DFT results

O vacancy near the interface of m-HfO2(001) on a-SiO2, 0.8 Å from interface 2, on the monoclinic HfO2 side
functional: r2SCAN
remark: one site in one model; the same calculation in HSE06 missed its lab check
ε(0/-1) − E_VBM (monoclinic HfO2): 4.57 eV